First-principles data

r2SCAN+D3(BJ)-ATM run on YIn5O9 [Cm] (remark: doubtful: it includes the strain energy of another functional's geometry) finished: E_mix (ref. Y₂O₃ and In₂O₃, both C2/m) = 1.309 meV/atom
r2SCAN+D3(BJ)-ATM run on Y₄In₂O₉ [Cm] (remark: doubtful: it includes the strain energy of another functional's geometry) finished: E_mix (ref. Y₂O₃ and In₂O₃, both C2/m) = 36.34 meV/atom